DFT results

According to LC-ωPBE-D3(BJ)/SMD//B3LYP-D4, F⁻-promoted hydrolytic cleavage of the Si–N bond of Si(NHSiH3)3-NH2 (a cluster representing silicon nitride) in water (microsolvated by 3 extra waters, 1 mol/L etchant, associative route) (remark: this method missed its lab check) has a Gibbs energy of the reactant complex relative to the separated reactants (25 °C) of 23.5 kJ/mol, a Gibbs energy of the first transition state relative to the separated reactants (Si-O forms, 25 °C) of 104.6 kJ/mol, a Gibbs energy of the intermediate relative to the separated reactants (adduct, 25 °C) of 14.1 kJ/mol and a Gibbs energy of the product complex relative to the separated reactants (25 °C) of -26.3 kJ/mol.